Calculated properties

Within r²SCAN+D3(BJ), ZrSnPtS6 (Cm) (on the lattice of ZrSnPtSe6) is found to have a lowest optical phonon at the zone centre (negative if imaginary) of 13.68 cm⁻¹.
LiNbTe2 (P63/mmc) was studied in HSE06 hybrid DFT, where its formation energy equals -0.81 eV per atom.